SnSe (R3m) by HSE06 hybrid DFT => E_f -0.40 eV per atom; vs experimental value: SnSe (Pnma): formation enthalpy = -88.7 kJ/mol (298.15 K)
ZrRuSe (F-43m) by r2SCAN+rVV10 => E_f -0.77 eV per atom
hexagonal Sc2Ti3B10 (P6/mmm) by r2SCAN meta-GGA => E_f -1.02 eV per atom
orthorhombic AgCdZn2 (Pmn2_1) by r2SCAN meta-GGA => E_f 0.00 eV per atom